DFT results

According to vdW-DF-C09, Mg<sub>2</sub>TaO<sub>3</sub> in C2/m (remark: doubtful: a missing or small moment may come from starting with too little spin, or none) has a density of states within about 0.4 eV of the Fermi level of 0.309 states/eV per atom.
According to DFT-PBEsol, Ru<sub>2</sub>Co<sub>3</sub>Si<sub>10</sub> in R-3m (pressurized to 7.5 GPa) has a density of states within about 0.4 eV of the Fermi level of 0.375 states/eV per atom.
According to SCAN, LiNbIrAl in P-42m has a density of states within about 0.4 eV of the Fermi level of 0.206 states/eV per atom.
At the DFT-PBEsol level, TaPd<sub>4</sub>Au<sub>3</sub> in I4/mmm shows a density of states within about 0.4 eV of the Fermi level of 0.474 states/eV per atom.